Computed values

At the rev-vdW-DF2//r2SCAN+rVV10 level, the reaction RuO4 → RuO3* + O* at a full inhibitor layer of 1,3-dimethylimidazol-2-ylidene (bound by IMe → C5H7N2* + ½ H2; 3.8 per nm²) on clean (0001) surface of ruthenium (1.57 nm² surface unit cell) (remark: not checked against measurements; the inhibitors move aside, over an unknown barrier) shows an energy change of reaction from isolated reactants to adsorbed products of -2.34 eV. According to r²SCAN, Cr on Si's site in α-quartz SiO2 [P3221] (net spin 1 μB at charge +1 and 2 μB at charge 0) (remark: such values missed their lab check) has a free-to-bound emission linewidth at 0 K (electron capture in charge state +1) of 0.68 eV.